r2SCAN with semicore states gives an O atom (bonded to 4 In at 2.05 to 2.29 Å) in amorphous mixed oxide of indium, gallium and zinc in the atomic proportions 10:1:1 (no defects, quench #6) (remark: such values missed their lab check; a learned potential made the glass) a ¹⁷O quadrupolar coupling constant C_Q of 1.58 MHz.

HSE06 on r2SCAN geometries gives an O atom (bonded to 3 Ga; 2.98 Å from the defect) at interstitial H (charge +1; as a hydroxyl; nearest metals Ga at 2.5 Å, Ga at 2.6 Å, Ga at 2.8 Å, Ga at 2.9 Å and In at 3.1 Å) in amorphous In-Ga oxide (In:Ga = 1:2) (remark: such values missed their lab check; a learned potential made the glass; includes a lasting rearrangement of the glass) a ¹⁷O quadrupolar coupling constant C_Q of 5.35 MHz.